With DFT (r2SCAN), we obtain for Ga on Si's site next to P on Si's site in α-quartz SiO2 [P3221] (charge 0, C1 symmetry, atom: the defect's P, with 4 O as neighbours) a single-atom spring constant k_max along the stiffest direction with all other atoms clamped of 78.4 eV/Å², an intermediate principal value of the onsite force-constant tensor Φii (all other atoms clamped) of 60.4 eV/Å² and an on-site force constant along the softest direction (all other atoms fixed) of 59.6 eV/Å².

Calculations on a H–Sc defect pair (H_i–Sc_Hf) in m-HfO2 (charge 0, C1 symmetry, atom: the defect's H, with 1 O and 1 Sc as neighbours) with DFT (r2SCAN) yield a single-atom spring constant k_max along the stiffest direction with all other atoms clamped of 39.2 eV/Å², an intermediate principal value of the onsite force-constant tensor Φii (all other atoms clamped) of 3.21 eV/Å², an on-site force constant along the softest direction (all other atoms fixed) of 2.52 eV/Å² and a harmonic zero-point energy difference (H minus D) of 89 meV.

Calculations on an O atom (neighbours Ga at 1.85 Å (which has 3 O), In at 2.10 Å (5 O), In at 2.14 Å (5 O); 2.1 Å from the defect) at an O vacancy (charge +1; the missing O was bonded to 3 In and 1 Ga; nearest metals Ga at 1.5 Å, In at 1.9 Å, In at 2.3 Å, In at 2.9 Å and Ga at 3.7 Å) in non-crystalline In–Ga–Zn oxide with [In]:[Ga]:[Zn] = 3:2:1 with LAK on r2SCAN geometries (remark: not checked against measurements; a learned potential made the glass; this form is never the stable one in HSE06) yield a one-third of the trace of the ¹⁷O hyperfine tensor of -53.3 MHz, a smallest-magnitude ¹⁷O A-tensor principal component of -42.8 MHz, a ¹⁷O HFC tensor principal value of intermediate magnitude of -43.1 MHz and an oxygen-17 principal hyperfine parameter A of largest magnitude of -74.1 MHz.

With rev-vdW-DF2, we obtain for SiH2(NEt2)2 adsorbed on Mo(110), with half a layer of O in threefold hollows (2×1) (molecular adsorption, coverage 0.55 nm⁻²) (remark: not checked against measurements; at best metastable, as a reacted form is lower in r2SCAN+rVV10) an energy of adsorption, negative when adsorption is favorable of -1.26 eV.